DFT results

tetragonal Rb2CaH4(001)/rhombohedral cuprous ferrite (01-12) interface | r²SCAN+rVV10 | work of interfacial separation: 0.59 J/m2 | shortest interatomic distance across the interface: 1.84 Å | interface dipole: -2.79 eV
Mo0.75W0.25Te2/hafnium disulfide bilayer | HSE06 with r²SCAN's spin-orbit shift (remark: unreliable, as it has next to no gap) | theoretical band gap of the bottom layer: 2.007 eV | theoretical band gap of the top layer: 1.328 eV
β-W(110)/bcc sodium(110) interface | r²SCAN+rVV10 | work of interfacial separation: 1.52 J/m2 | shortest interatomic distance across the interface: 3.06 Å | work function of the film minus that of the substrate: 1.80 eV
junction between Si0.96875Sn0.03125 and germanium (substrate: Ge(001)) | HSE06+SOC | electron barrier from the first layer into the second layer: 0.697 eV | hole barrier from the first layer into the second layer: -0.481 eV | theoretical band gap of the first layer: 0.500 eV | theoretical band gap of the second layer: 0.716 eV
palladium(111)/gallium(II) sulfide monolayer contact | r²SCAN+rVV10 with HSE06 band edges (remark: this method failed a lab check: a barrier's change between two contacts, against spectra) | electron barrier height: 1.148 eV | hole barrier height: 2.126 eV
rock-salt protactinium nitride (111)/rock-salt magnesium oxide (100) interface | r²SCAN+rVV10 (remark: this method failed a lab check: work of separation) | work of interfacial separation: 1.15 J/m2
AuCu3-type TmIn3(111)/rhombohedral GST124(0001) interface | r²SCAN+rVV10 (remark: this method failed a lab check: work of separation) | work of interfacial separation: 0.57 J/m2
Fm-3m ScN(100) on P63mc GaN(10-10) | r²SCAN+rVV10 | work of separation (WoS): 1.23 J/m2 | shortest interatomic distance across the interface: 2.11 Å | interface dipole: -1.18 eV
GaAs/ZnS0.125Se0.875 on GaAs(110) | HSE06+SOC | hole barrier from the first layer into the second layer: 1.000 eV | theoretical band gap of the first layer: 1.304 eV | theoretical band gap of the second layer: 2.336 eV
I-42d CuGaTe2(110) on F-43m GaSb(110) | r²SCAN+rVV10 | hole barrier from the film into the substrate: -0.10 eV
ZrIr3 on 3C-SiC(110) | DFT (r2SCAN) | interface energy E_int: 1.66 J/m2
yttrium orthosilicate (001) covered by aluminum(111) | r²SCAN+rVV10 | vertical distance across the interface: 2.19 Å